Q: What does r2SCAN ΔSCF on r2SCAN+rVV10 geometries give for a C atom (in C4H13N2OZr; bonded to 3 H and N; C-N 1.45 Å) of the adsorbed product of the step O-Zr(NMe2)3* + H2O → O-Zr(NMe2)2(OH)* + HNMe2 (earlier: Zr(NMe2)4 binds at O-H and loses NMe2 as HNMe2) on OH-terminated α-cristobalite SiO2(101) bearing 4.9 single Si–OH groups per square nanometer (at a coverage of 0.61/nm²) (remark: its lab check passed, but had no case like this; the product may have lower forms)?
A: The C 1s core-level binding energy (CLBE, from the surface's pre-adsorption vacuum level, aligned to one measured peak) is 291.64 eV.

Q: What does r²SCAN give for an O atom (bonded to 1 In, 1 Ga and 2 Zn; 3.42 Å from the defect) at an O vacancy (charge +2; the missing O was bonded to 1 Ga and 3 Zn; nearest metals Ga at 2.3 Å, Zn at 2.6 Å, Zn at 3.1 Å, Zn at 3.5 Å and Ga at 3.6 Å) in low-density a-InGaZnO4 model with ρ = 5.53 g·cm⁻³ (remark: such values missed their lab check; a learned potential made the glass; the sign means little, as η is near 1)?
A: The ¹⁷O quadrupole coupling constant (C_Q) is -2.27 MHz and the electric field gradient asymmetry parameter is 0.93.

Task: estimate the r²SCAN result for S on O's site next to interstitial O in β-Ga2O3 in C2/m (charge 0, on the O site with 3 Ga at 1.84 to 1.94 Å).
Answer: atoms-in-molecules (AIM) charge of one oxygen atom 3.0 Å from the defect's center -1.31 e, atoms-in-molecules (AIM) charge of one gallium atom 3.1 Å from the defect's center 2.00 e, atoms-in-molecules (AIM) charge of one oxygen atom 3.2 Å from the defect's center -1.30 e and ⟨q_Bader⟩ over 2 O atoms at 3.6 Å from the defect centre -1.30 e

Task: estimate the PBE0-D3(BJ)//ωB97X-D3(BJ) result for the metathesis reaction CrO2Cl2 + Si2H6 → CrH(O)2Cl + SiH3SiH2Cl in the gas phase (remark: not checked against measurements; a species has a lower, rearranged form).
Answer: enthalpy change of the reaction at 298 K 5.7 kJ mol⁻¹

Q: What does ωB97M-V//ωB97X-D3(BJ) give for the bimolecular gas-phase abstraction step CH3 + TaF5 → CH3F + TaF4 (remark: this method missed its lab check on transition metals' reaction enthalpies; strong spin-orbit coupling is left out)?
A: The enthalpy change of the reaction at 298 K is 108.8 kJ mol⁻¹, the reaction Gibbs free energy (T = 100 °C, p = 1 bar) is 102.1 kJ mol⁻¹, the reaction Gibbs free energy (T = 200 °C, p = 1 bar) is 100.7 kJ mol⁻¹, the reaction Gibbs free energy (T = 300 °C, p = 1 bar) is 99.6 kJ mol⁻¹ and the reaction Gibbs free energy (T = 400 °C, p = 1 bar) is 98.7 kJ mol⁻¹.

Task: estimate the r²SCAN result for B(C) in silicon carbodiimide nitride in Aea2.
Answer: unpaired electron count at charge 0 1 and unpaired electron count at charge -1 0.0

Q: What does GGA-PBEsol give for Ti migration by the interstitial mechanism in monoclinic ZrO2 in P21/c (path: the lowest for long-range travel along one line, charge +2) (remark: a change of spin could lower the barrier; not checked against measurements)?
A: The diffusion barrier is 2.58 eV, the activation volume for migration (positive when the barrier increases with pressure) is 11.4 Å^3, the rate of change of the diffusion barrier with equibiaxial tensile strain in the (001) plane is -92 meV/% and the strain sensitivity of the diffusion (migration) barrier, ∂E_m/∂ε, uniaxial stress along [100], tension positive is -87 meV/%.

Q: What does harmonic transition-state theory on RPBE//rev-vdW-DF2 give for Zn(C2H5)(hfac)(a) → Zn(C2H5)(a) + hfac(a) on the ruthenium (0001) surface (hfac: hexafluoroacetylacetonate) (remark: the saddle has no imaginary mode on a rigid slab)?
A: The lg(k_fwd/s⁻¹) at 200 °C is 13.0, the lg(k_fwd/s⁻¹) at 300 °C is 13.1, the lg(k_fwd/s⁻¹) at 400 °C is 13.1, the log10 of the reverse rate coefficient in s⁻¹ per surface site at 300 °C, for unit coverages of the reacting species is 8.9 and the log10 of the reactive sticking probability at 300 °C is -5.6.

Q: What does HSE give for oxygen vacancy near the a-HfO2/a-Al2O3 interface (1.9 Å into the amorphous Al2O3 from interface 1, total charge 0, reaction: the O vacancy + H2 → 2 H on its cations) (remark: one path at one site in one model; not checked against measurements)?
A: The E_IS relative to neutral site + H2(g) is -0.05 eV, the transition-state energy relative to the isolated neutral site and gas-phase H2 is 0.86 eV and the relative energy of the final state (zero: separated neutral site and H2 gas molecule) is -1.18 eV.

Task: estimate the r2SCAN+rVV10 result for P21/c ZrO2 co-doped with 3.12% Gd on the cation sublattice and 1.56% F on the anion sublattice (σ = 0, single SQS configuration, Zr31GdO63F).
Answer: effective number of nearest neighbors of F 2.9 and average bond length of F 2.206 Å

Task: estimate the RPBE//r2SCAN+rVV10 result for initially bare NiAl(110), after adsorbing 8.7 F per nm² (0.92 nm² cell) (remark: a rebuilt layer, which a real surface needn't reach; r2SCAN+rVV10 missed its lab check on level shifts).
Answer: work function 4.49 eV and work function change upon surface modification -0.13 eV

Q: What does rev-vdW-DF2 give for solid Cu(thd)2 (crystal of discrete molecules packed in P21/c, 2 f.u. in the primitive cell) (remark: this method missed its lab check on differences between like compounds; melting and decomposition are ignored; this method overstates metal-organics' vapor pressures, on average over tenfold; a very soft mode may overstate the entropy and pressure; this functional's sublimation energies depend on the pseudopotentials)?
A: The log10 vapour pressure (Pa) at 25 °C is -6.1, the log10 vapour pressure (Pa) at 125 °C is 0.3, the log10 vapour pressure (Pa) at 175 °C is 2.4, the log10 vapour pressure (Pa) at 225 °C is 4.0 and the temperature for a sublimation pressure of 1 Torr is 442 K.

Q: What does PW6B95-D3(BJ)//ωB97X-D3(BJ) give for the reactant complex of the gas-phase protolysis Ir(acac)(cod) + HCl → Ir(cod)Cl + Hacac (singlet; Hacac: acetylacetone (enol), acac: acetylacetonate, cod: 1,5-cyclooctadiene) (remark: not checked against measurements)?
A: The H − H(separated reactants) at 298 K is -33.0 kJ mol⁻¹.

Q: What does HSE06 on r2SCAN geometries give for an O atom (bonded to 4 In; 3.65 Å from the defect) (the higher in coupling of 2 such) at an O vacancy (charge +2; the missing O was bonded to 3 In; nearest metals In at 2.2 Å, In at 2.6 Å, In at 2.7 Å, In at 3.4 Å and In at 3.7 Å) in am-In2O3 (remark: such values missed their lab check; a learned potential made the glass; includes a lasting rearrangement of the glass)?
A: The ¹⁷O quadrupole coupling constant (C_Q) is -2.53 MHz.

Task: estimate the HSE06 on r2SCAN geometries result for an O atom (neighbours In at 2.08 Å (which has 4 O), In at 2.09 Å (4 O), In at 2.18 Å (6 O); 2.89 Å from the defect) at an O vacancy holding one H (charge 0; as H on metal; the missing O was bonded to 2 In and 1 Ga; nearest metals In at 2.0 Å, In at 2.1 Å, In at 3.4 Å, In at 3.5 Å and In at 3.7 Å) in amorphous indium gallium oxide with an atomic In:Ga ratio of 3:1 (remark: not checked against measurements; a learned potential made the glass; this form is never the stable one in HSE06).
Answer: ¹⁷O isotropic hyperfine coupling constant -99.0 MHz, ¹⁷O hyperfine tensor eigenvalue closest to zero -73.0 MHz, intermediate-magnitude principal value of the ¹⁷O hyperfine tensor -74.0 MHz and ¹⁷O HFC tensor principal value of greatest magnitude -152 MHz

Q: What does r²SCAN give for interstitial B at the (112)[1-10] symmetric tilt grain boundary in C11b MoSi2 (most stable interstitial site, one solute atom per 0.82 nm²) (remark: not checked against measurements)?
A: The energy change on segregation from an interstitial site in bulk MoSi2 (negative if energetically favourable) is -1.72 eV.

Q: What does ωB97M-V//ωB97X-D3(BJ) give for gaseous ZrF4 (name: zirconium tetrafluoride)?
A: The ΔE for cation relaxation from the neutral equilibrium structure is -1.25 eV.

Task: estimate the transition-state theory on r2SCAN+rVV10 result for tetrakis(dimethylamido)hafnium adsorbed on a full inhibitor layer of 1,2,4-triazole (bound by triazole + OH* → C2H2N3* + H2O; 4.2 per nm²) on amorphous HfO2 with 6.7 OH per nm² (1.19 nm² cell, gas at 10 Pa) (remark: not checked against measurements; one patch of a glass that a learned potential made; with estimated vibrations).
Answer: log10(θ) at adsorption-desorption equilibrium for the intact molecule, 250 °C, reactions ignored -5.5

Task: estimate the scalar-relativistic CCSD(T) result for a pair of neutral Fe and Pb atoms in vacuum (lowest-energy electronic solution found, vs. two non-interacting atoms) (remark: not checked against measurements; lacks spin-orbit coupling, which matters here).
Answer: interatomic potential at 1.1 Å 125.8 eV, interatomic potential at 1.2 Å 82.92 eV, interatomic potential at 1.8 Å 5.526 eV, interatomic potential at 2 Å 1.249 eV, interatomic potential at 2.2 Å -0.476 eV and interatomic potential at 2.4 Å -1.061 eV

Q: What does r2SCAN + T-matrix and Boltzmann transport give for interstitial Ni in C in Fd-3m (neutral) (remark: this method missed its lab check)?
A: The number density of defects degrading the 300 K lattice thermal conductivity by 10% is 7.1e+17 per cm³ and the number density of defects degrading the 300 K lattice thermal conductivity by 50% is 1.2e+19 per cm³.

Task: estimate the r2SCAN+rVV10 result for the etch step ClF3(g) → ClF (near the surface, with no covalent bond to it) + F (on 1 Si and 1 Ti) + F (on 1 Ti) (ClF3 breaking its Cl-F bond) on bare C54-TiSi2(001) (1.57 nm² supercell) (remark: the surface is metastable, as it has a lower form).
Answer: ΔE_ZPE for the reaction, from isolated reactants to product -0.02 eV

Q: What does ωB97M-V//ωB97X-D3(BJ) give for the electron-induced breakup of a free CH2SiH3 molecule into structurally rearranged SiH3CH⁺, a neutral hydrogen atom and 2 outgoing electrons (parent molecule: silylmethyl radical) (remark: not checked against measurements)?
A: The thermochemical reaction threshold ΔE(0 K) is 10.99 eV.

Q: What does r2SCAN-D4//ωB97X-D3(BJ) give for gaseous Ni(PMe3) (name: (trimethylphosphine)nickel) (remark: not checked against measurements; the double hybrid and the other functionals disagree; a ground state's spin is unsure)?
A: The ionization energy without geometry relaxation is 5.92 eV, the adiabatic ionization potential is 5.87 eV and the AEA to a weakly bound anionic complex of fragments is -0.28 eV.

Task: estimate the ωB97X-D3(BJ) result for gaseous Ir(allyl)(CO)3⁺ (doublet, cation of: (allyl)tricarbonyliridium).
Answer: Hirshfeld spin population per carbonyl ligand (minimum value) 0.06 and Hirshfeld spin pop. per CO ligand (max) 0.10

Task: estimate the r2SCAN+rVV10 result for a Mo atom (in MoO2; bonded to 2 O, and to 4 Mo of the surface) of the adsorbed product of the step MoO2Cl* → MoO2* + Cl* (earlier: MoO2Cl2 dissociates at its bond to Cl) on bare Mo(110) (coverage 0.89 per nm²) (remark: the product may have lower forms).
Answer: minimum Mo–O bond length 1.93 Å, largest bond length d(Mo–O) 2.03 Å, shortest bond length Mo-Mo (to the surface) 2.50 Å, longest bond length Mo-Mo (to the surface) 3.26 Å and height relative to the topmost heavy atom of the surface before adsorption 1.9 Å

Q: What does r2SCAN-D4//ωB97X-D3(BJ) give for gaseous GeCl2(OtBu) (name: (tert-butoxo)dichlorogermanium) (remark: not checked against measurements)?
A: The ionization energy without geometry relaxation is 8.73 eV, the electron affinity at the fixed neutral geometry is 2.25 eV, the adiabatic electron affinity (EA_a) is 3.27 eV and the vertical detachment energy (VDE) of the anion is 4.04 eV.

Task: estimate the ωB97M-V//ωB97X-D3(BJ) result for RuF⁺ formation from gas-phase RuHF (e⁻ + RuHF → RuF⁺ + H + 2e⁻) (remark: not checked against measurements; a ground state's spin is unsure).
Answer: thermochemical reaction threshold ΔE(0 K) 10.87 eV

Q: What does r²SCAN give for the (P(Si)–C(Si)) defect complex in β-trisilicon tetranitride (most favourable atomic arrangement for each defect charge) (remark: not checked against measurements)?
A: The relaxation volume for q = -1, E_F at the VBM is -5.1 Å^3, the relaxation volume (charge state -1, electron reservoir at the CBM) is -7.4 Å^3, the rate of change of the formation energy with equibiaxial tensile strain in (001), charge -1, Fermi level at the top of the valence band is 199 meV/%, the dE_f/dε for uniaxial stress ∥ [100] (ε > 0 in tension, q = -1, E_F = E_VBM, min. over orientations) is 44 meV/% and the maximum strain derivative of the defect formation energy over orientations, uniaxial tension along [100], charge state -1, Fermi level at the VBM is 83 meV/%.

Task: estimate the r²SCAN result for N at the coincidence interface of Cu(111) with N-terminated WC-type TaN(0001) (substituting for Cu 1.9 Å from the interface plane, one solute atom per 0.66 nm², matched at 4:3 surface cells, rotated by 30°, TaN strained by -0.6% and -0.6%) (remark: not checked against measurements; an idealized interface, with no sites tried inside the TaN; the solute relaxes over 1 Å off that site).
Answer: segregation energy relative to an interstitial site in bulk Cu (negative = favorable segregation) 0.09 eV

Q: What does HSE give for Cu on Si's site in zinc-blende SiGe in F-43m (an ordered alloy, in its lowest form at each charge) (remark: it may have changed its form; not checked against measurements)?
A: The ΔE_form (-1% strain, uniaxial stress ∥ [110], q = -2, E_F at VBM, most stable orientation) is -204 meV.

Q: What does GGA-PBEsol give for Rh(Mg) in magnesium monoxide in Fm-3m (net charge +1 e)?
A: The direction-independent on-site spring constant k of rhodium is 31.6 eV/Å².

Task: estimate the ωB97X-D3(BJ) result for gaseous ZnCl2(NHMe2)⁺ (doublet, in loosely held pieces, cation of: dichloro(dimethylamine)zinc).
Answer: zero-point energy 2.551 eV